Calculated properties

## monoclinic GeN2OSi [Cc], -3% biaxial strain in the (001) plane
PBE results
mean electron mass: 0.43 electron masses

## orthorhombic BrNTi2 [Pmm2], -0.75% biaxial strain in the (001) plane
PBE results
volume: 14 Å³ per atom

## Cd2AsI [R3m], at 2 GPa
PBE results
volume: 33 Å³ per atom

## monoclinic Ag2Cu3PdSn2 [Pm]
PBE results
energy of formation: -0.1 eV per atom